{"compound": "rhombohedral Zr₂Cu₂Zn₁₅", "space_group": "R-3m", "method": "r2SCAN meta-GGA", "mean atoms-in-molecules (AIM) charge on Zr [e]": 1.48, "mean atoms-in-molecules (AIM) charge on Cu [e]": -0.26, "mean atoms-in-molecules (AIM) charge on Zn [e]": -0.16}
{"compound": "Mg3Ag4In2Ga2", "space_group": "P-3m1", "method": "r2SCAN meta-GGA", "mean atoms-in-molecules (AIM) charge on Mg [e]": 1.56, "mean atoms-in-molecules (AIM) charge on Ag [e]": -1.00, "mean atoms-in-molecules (AIM) charge on In [e]": 0.17, "mean atoms-in-molecules (AIM) charge on Ga [e]": -0.52}
{"compound": "hexagonal LaPd₂Ga₃", "space_group": "P6/mmm", "method": "r2SCAN meta-GGA", "mean atoms-in-molecules (AIM) charge on La [e]": 1.53, "mean atoms-in-molecules (AIM) charge on Pd [e]": -0.74, "mean atoms-in-molecules (AIM) charge on Ga [e]": -0.02}
{"compound": "tetragonal SrV₂As₂", "space_group": "I4/mmm", "method": "r2SCAN meta-GGA", "mean atoms-in-molecules (AIM) charge on Sr [e]": 1.44, "mean atoms-in-molecules (AIM) charge on V [e]": 0.88, "mean atoms-in-molecules (AIM) charge on As [e]": -1.60}
{"compound": "hexagonal Ba₇H₁₂Br₂", "space_group": "P-6", "method": "r2SCAN meta-GGA", "mean atoms-in-molecules (AIM) charge on Ba [e]": 1.45, "mean atoms-in-molecules (AIM) charge on H [e]": -0.71, "mean atoms-in-molecules (AIM) charge on Br [e]": -0.80}
{"compound": "tetragonal Hf₄GaSi", "space_group": "P4/mcc", "method": "r2SCAN meta-GGA", "mean atoms-in-molecules (AIM) charge on Hf [e]": 0.81, "mean atoms-in-molecules (AIM) charge on Ga [e]": -1.50, "mean atoms-in-molecules (AIM) charge on Si [e]": -1.72}
{"compound": "orthorhombic Ti₂TaMn₂", "space_group": "Cmcm", "method": "r2SCAN meta-GGA", "mean atoms-in-molecules (AIM) charge on Ti [e]": 1.00, "mean atoms-in-molecules (AIM) charge on Ta [e]": 0.24, "mean atoms-in-molecules (AIM) charge on Mn [e]": -1.12}
{"compound": "monoclinic BaIn₃Ge₂", "space_group": "C2/m", "method": "r2SCAN meta-GGA", "mean atoms-in-molecules (AIM) charge on Ba [e]": 1.24, "mean atoms-in-molecules (AIM) charge on In [e]": 0.17, "mean atoms-in-molecules (AIM) charge on Ge [e]": -0.88}
{"compound": "triclinic Na₂Pd(SO₄)₂", "space_group": "P-1", "method": "r2SCAN meta-GGA", "mean atoms-in-molecules (AIM) charge on Na [e]": 0.91, "mean atoms-in-molecules (AIM) charge on Pd [e]": 1.02, "mean atoms-in-molecules (AIM) charge on S [e]": 4.05, "mean atoms-in-molecules (AIM) charge on O [e]": -1.37}
{"compound": "Pd12In3Sn", "space_group": "P4/mmm", "method": "r2SCAN meta-GGA", "mean atoms-in-molecules (AIM) charge on Pd [e]": -0.29, "mean atoms-in-molecules (AIM) charge on In [e]": 0.85, "mean atoms-in-molecules (AIM) charge on Sn [e]": 0.89}
{"compound": "Ti8Bi2Sb", "space_group": "C2/m", "method": "r2SCAN meta-GGA", "mean atoms-in-molecules (AIM) charge on Ti [e]": 0.55, "mean atoms-in-molecules (AIM) charge on Bi [e]": -1.39, "mean atoms-in-molecules (AIM) charge on Sb [e]": -1.58}
{"compound": "monoclinic La₃Rh₇Sb₄", "space_group": "C2/m", "method": "r2SCAN meta-GGA", "mean atoms-in-molecules (AIM) charge on La [e]": 1.52, "mean atoms-in-molecules (AIM) charge on Rh [e]": -0.65, "mean atoms-in-molecules (AIM) charge on Sb [e]": -0.01}